First-principles data

CaAgAs [P-62m, #189] was studied in HSE06 hybrid DFT, where its enthalpy of formation equals -0.9 eV atom⁻¹. Within r²SCAN with spin-orbit coupling, K2PbSnO3 [R3, #146] is found to have a proportion of conduction band edge spin polarization along one axis, r2SCAN meta-GGA of 100 %, a fraction of the valence-band-edge spin texture along a single axis (r2SCAN) of 50 % and a valley splitting at the valence band maximum (r2SCAN) of 0.000 meV.